First-principles data

tetragonal Au₄In₂SnSb (space group I4/mmm), (100) surface plane, 5.6 Å thick film by r²SCAN (remark: doubtful) -> density of states within about 0.2 eV of the Fermi energy 0.365 states/eV per atom
tetragonal Be₁₂Au (space group I4/mmm) by r²SCAN -> density of states within about 0.4 eV of the Fermi energy 0.224 states/eV per atom